First-principles data

monoclinic Ba6Ga2O (space group P21/c), element: H | the filling of voids (r²SCAN) | H atoms taken up per formula unit 1